{"compound": "Ge2SnSiO8", "space_group": "Pm, no. 6", "system": "biaxial ε∥ = +1%, (001) plane", "method": "rigid-ion Morse (force field)", "strain energy Es [meV atom⁻¹]": 2.679, "mean in-plane stress σ∥ (positive = tensile) [GPa]": 4.379}